Simulation summary

| formula | symmetry | functional | formation energy [eV per atom] |
|---|---|---|---|
| orthorhombic N5Ti2V2Zr | No. 71 | DFT (PBE) | -1.4 |
| Al3NPAs | P3m1 | DFT (PBEsol) | -0.5 |